Calculated properties

hexagonal TaRu₃ (space group #187) / r2SCAN meta-GGA / shear modulus of elasticity: 60 GPa / E: 169 GPa
tetragonal ZrMoN (space group #129) / r2SCAN meta-GGA / shear modulus of elasticity: 145 GPa / E: 367 GPa
Co3Si (space group P63/mmc) / r2SCAN meta-GGA / shear modulus of elasticity: 78 GPa / E: 209 GPa
cubic CuNi₂Te₄ (space group #227) / r2SCAN meta-GGA / shear modulus of elasticity: 27 GPa / E: 72 GPa
LiAsTeO6 (space group P312) / r2SCAN meta-GGA / shear modulus of elasticity: 41 GPa / E: 105 GPa
rhombohedral ZnGaPS (space group #160) / r2SCAN+rVV10 / shear modulus of elasticity: 46 GPa / E: 118 GPa
C5A3 (Ca₅Al₆O₁₄) / r2SCAN meta-GGA / shear modulus of elasticity: 50 GPa / E: 130 GPa
cubic Rb₆MgBr₈ (space group #225) / r2SCAN meta-GGA / shear modulus of elasticity: 7 GPa / E: 19 GPa